First-principles data

Compound	Symmetry	System	Theory	Remark	Isotropic ²⁷Al hyperfine coupling a [MHz]	Axial ²⁷Al hyperfine coupling b (A∥ = a + 2b) [MHz]
wurtzite AlN	P63mc	Pt on Al's site, charge +2, spin 1/2, about Cs symmetry, nucleus: Al with 4 N at 1.86 to 1.95 Å, 3.23 Å from the atom with the most spin, mean of 2 alike	DD-PBE0 on HSE06 geometries	the isotropic part lacks core polarization	13.4	1.57
α-aluminium oxide	R-3c, #167	Cr at the Al position (CrAl), charge -2, spin 5/2, about C3 symmetry, nucleus: Al with 6 O at 1.83 to 1.99 Å, 3.24 Å from the atom with the most spin, mean of 3 alike	r2SCAN on HSE06 geometries	the isotropic part lacks core polarization	2.27	0.58